compound; symmetry; method; result
Y2PtO5; C2/m; PET-MAD, harmonic, on a structure that the potential relaxed and DFT didn't; "wavenumber of the lowest-lying q = 0 optical phonon computed with an ML potential (negative for an unstable mode) 112 cm-1; highest zone-centre mode wavenumber from an ML force field neglecting LO/TO splitting 645 cm-1; lowest phonon frequency at cell-doubling wavevectors from a machine-learning potential (negative if imaginary) 49 cm-1; frequency of the most unstable phonon mode with a machine-learned interatomic potential (negative, or 0 if all modes are stable) 0 cm-1; maximum phonon frequency (machine-learning potential) 673 cm-1; average phonon frequency from a machine-learning interatomic potential 346 cm-1"
MgTaO; Cm; PET-MAD, harmonic, on a structure that the potential relaxed and DFT didn't; "wavenumber of the lowest-lying q = 0 optical phonon computed with an ML potential (negative for an unstable mode) 7 cm-1; highest zone-centre mode wavenumber from an ML force field neglecting LO/TO splitting 751 cm-1; lowest phonon frequency at cell-doubling wavevectors from a machine-learning potential (negative if imaginary) 3 cm-1; frequency of the most unstable phonon mode with a machine-learned interatomic potential (negative, or 0 if all modes are stable) 0 cm-1; maximum phonon frequency (machine-learning potential) 751 cm-1; average phonon frequency from a machine-learning interatomic potential 305 cm-1"
NiBi2SiS6; P21/c; PET-MAD, harmonic, on a structure that the potential relaxed and DFT didn't; "wavenumber of the lowest-lying q = 0 optical phonon computed with an ML potential (negative for an unstable mode) 34 cm-1; highest zone-centre mode wavenumber from an ML force field neglecting LO/TO splitting 545 cm-1; lowest phonon frequency at cell-doubling wavevectors from a machine-learning potential (negative if imaginary) 21 cm-1; frequency of the most unstable phonon mode with a machine-learned interatomic potential (negative, or 0 if all modes are stable) 0 cm-1; maximum phonon frequency (machine-learning potential) 546 cm-1; average phonon frequency from a machine-learning interatomic potential 219 cm-1"
CuRuFeMnTi2; P4/nmm; PET-OMat, harmonic, on a structure that the potential relaxed and DFT didn't; "wavenumber of the lowest-lying q = 0 optical phonon computed with an ML potential (negative for an unstable mode) 15 cm-1; highest zone-centre mode wavenumber from an ML force field neglecting LO/TO splitting 355 cm-1; lowest phonon frequency at cell-doubling wavevectors from a machine-learning potential (negative if imaginary) -35 cm-1; frequency of the most unstable phonon mode with a machine-learned interatomic potential (negative, or 0 if all modes are stable) -35 cm-1; maximum phonon frequency (machine-learning potential) 357 cm-1"
Ca4AuSb3; Cc; PET-MAD, harmonic, on a structure that the potential relaxed and DFT didn't; "wavenumber of the lowest-lying q = 0 optical phonon computed with an ML potential (negative for an unstable mode) 29 cm-1; highest zone-centre mode wavenumber from an ML force field neglecting LO/TO splitting 231 cm-1; lowest phonon frequency at cell-doubling wavevectors from a machine-learning potential (negative if imaginary) 14 cm-1; frequency of the most unstable phonon mode with a machine-learned interatomic potential (negative, or 0 if all modes are stable) 0 cm-1; maximum phonon frequency (machine-learning potential) 231 cm-1; average phonon frequency from a machine-learning interatomic potential 118 cm-1"
CuY3As2O2; Pnma; PET-MAD, harmonic, on a structure that the potential relaxed and DFT didn't; "wavenumber of the lowest-lying q = 0 optical phonon computed with an ML potential (negative for an unstable mode) 51 cm-1; highest zone-centre mode wavenumber from an ML force field neglecting LO/TO splitting 554 cm-1; lowest phonon frequency at cell-doubling wavevectors from a machine-learning potential (negative if imaginary) 32 cm-1; frequency of the most unstable phonon mode with a machine-learned interatomic potential (negative, or 0 if all modes are stable) 0 cm-1; maximum phonon frequency (machine-learning potential) 564 cm-1; average phonon frequency from a machine-learning interatomic potential 220 cm-1"
Ga5NiSr2Si; Cmcm; PET-MAD, harmonic, on a structure that the potential relaxed and DFT didn't; "wavenumber of the lowest-lying q = 0 optical phonon computed with an ML potential (negative for an unstable mode) 32 cm-1; highest zone-centre mode wavenumber from an ML force field neglecting LO/TO splitting 282 cm-1; lowest phonon frequency at cell-doubling wavevectors from a machine-learning potential (negative if imaginary) -37 cm-1; frequency of the most unstable phonon mode with a machine-learned interatomic potential (negative, or 0 if all modes are stable) -37 cm-1; maximum phonon frequency (machine-learning potential) 282 cm-1"
TiGd3O6; R-3; PET-OMat, harmonic, on a structure that the potential relaxed and DFT didn't; "wavenumber of the lowest-lying q = 0 optical phonon computed with an ML potential (negative for an unstable mode) 79 cm-1; highest zone-centre mode wavenumber from an ML force field neglecting LO/TO splitting 545 cm-1; lowest phonon frequency at cell-doubling wavevectors from a machine-learning potential (negative if imaginary) 55 cm-1; frequency of the most unstable phonon mode with a machine-learned interatomic potential (negative, or 0 if all modes are stable) 0 cm-1; maximum phonon frequency (machine-learning potential) 545 cm-1; average phonon frequency from a machine-learning interatomic potential 275 cm-1"
Ti2MoCr; Pmma; PET-OMat, harmonic, on a structure that the potential relaxed and DFT didn't; "wavenumber of the lowest-lying q = 0 optical phonon computed with an ML potential (negative for an unstable mode) 99 cm-1; highest zone-centre mode wavenumber from an ML force field neglecting LO/TO splitting 292 cm-1; lowest phonon frequency at cell-doubling wavevectors from a machine-learning potential (negative if imaginary) 51 cm-1; frequency of the most unstable phonon mode with a machine-learned interatomic potential (negative, or 0 if all modes are stable) 0 cm-1; maximum phonon frequency (machine-learning potential) 306 cm-1; average phonon frequency from a machine-learning interatomic potential 191 cm-1"
Cu4HfO4; Pcca; PET-MAD, harmonic, on a structure that the potential relaxed and DFT didn't; "wavenumber of the lowest-lying q = 0 optical phonon computed with an ML potential (negative for an unstable mode) 36 cm-1; highest zone-centre mode wavenumber from an ML force field neglecting LO/TO splitting 748 cm-1; lowest phonon frequency at cell-doubling wavevectors from a machine-learning potential (negative if imaginary) 22 cm-1; frequency of the most unstable phonon mode with a machine-learned interatomic potential (negative, or 0 if all modes are stable) 0 cm-1; maximum phonon frequency (machine-learning potential) 749 cm-1; average phonon frequency from a machine-learning interatomic potential 290 cm-1"
HfMnBi2S6; P21/c; PET-OMat, harmonic, on a structure that the potential relaxed and DFT didn't; "wavenumber of the lowest-lying q = 0 optical phonon computed with an ML potential (negative for an unstable mode) 8 cm-1; highest zone-centre mode wavenumber from an ML force field neglecting LO/TO splitting 337 cm-1; lowest phonon frequency at cell-doubling wavevectors from a machine-learning potential (negative if imaginary) -20 cm-1; frequency of the most unstable phonon mode with a machine-learned interatomic potential (negative, or 0 if all modes are stable) -20 cm-1; maximum phonon frequency (machine-learning potential) 338 cm-1"
V2La2Ge3; Pm; PET-OMat, harmonic, on a structure that the potential relaxed and DFT didn't; "wavenumber of the lowest-lying q = 0 optical phonon computed with an ML potential (negative for an unstable mode) 17 cm-1; highest zone-centre mode wavenumber from an ML force field neglecting LO/TO splitting 291 cm-1; lowest phonon frequency at cell-doubling wavevectors from a machine-learning potential (negative if imaginary) 9 cm-1; frequency of the most unstable phonon mode with a machine-learned interatomic potential (negative, or 0 if all modes are stable) 0 cm-1; maximum phonon frequency (machine-learning potential) 291 cm-1; average phonon frequency from a machine-learning interatomic potential 147 cm-1"
Sn3Hf5Ba; Immm; PET-MAD, harmonic, on a structure that the potential relaxed and DFT didn't; "wavenumber of the lowest-lying q = 0 optical phonon computed with an ML potential (negative for an unstable mode) 15 cm-1; highest zone-centre mode wavenumber from an ML force field neglecting LO/TO splitting 171 cm-1; lowest phonon frequency at cell-doubling wavevectors from a machine-learning potential (negative if imaginary) 6 cm-1; frequency of the most unstable phonon mode with a machine-learned interatomic potential (negative, or 0 if all modes are stable) 0 cm-1; maximum phonon frequency (machine-learning potential) 171 cm-1; average phonon frequency from a machine-learning interatomic potential 103 cm-1"
Pd3B2; Pmn21; PET-MAD, harmonic, on a structure that the potential relaxed and DFT didn't; "wavenumber of the lowest-lying q = 0 optical phonon computed with an ML potential (negative for an unstable mode) 11 cm-1; highest zone-centre mode wavenumber from an ML force field neglecting LO/TO splitting 1434 cm-1; lowest phonon frequency at cell-doubling wavevectors from a machine-learning potential (negative if imaginary) 5 cm-1; frequency of the most unstable phonon mode with a machine-learned interatomic potential (negative, or 0 if all modes are stable) 0 cm-1; maximum phonon frequency (machine-learning potential) 1434 cm-1; average phonon frequency from a machine-learning interatomic potential 291 cm-1"
Ni2CoTiSb4; P3m1; PET-MAD, harmonic, on a structure that the potential relaxed and DFT didn't; "wavenumber of the lowest-lying q = 0 optical phonon computed with an ML potential (negative for an unstable mode) 6 cm-1; highest zone-centre mode wavenumber from an ML force field neglecting LO/TO splitting 318 cm-1; lowest phonon frequency at cell-doubling wavevectors from a machine-learning potential (negative if imaginary) 3 cm-1; frequency of the most unstable phonon mode with a machine-learned interatomic potential (negative, or 0 if all modes are stable) 0 cm-1; maximum phonon frequency (machine-learning potential) 318 cm-1; average phonon frequency from a machine-learning interatomic potential 163 cm-1"
Ga2PtCoO6; Pnnm; PET-OMat, harmonic, on a structure that the potential relaxed and DFT didn't; "wavenumber of the lowest-lying q = 0 optical phonon computed with an ML potential (negative for an unstable mode) 76 cm-1; highest zone-centre mode wavenumber from an ML force field neglecting LO/TO splitting 660 cm-1; lowest phonon frequency at cell-doubling wavevectors from a machine-learning potential (negative if imaginary) 46 cm-1; frequency of the most unstable phonon mode with a machine-learned interatomic potential (negative, or 0 if all modes are stable) 0 cm-1; maximum phonon frequency (machine-learning potential) 676 cm-1; average phonon frequency from a machine-learning interatomic potential 359 cm-1"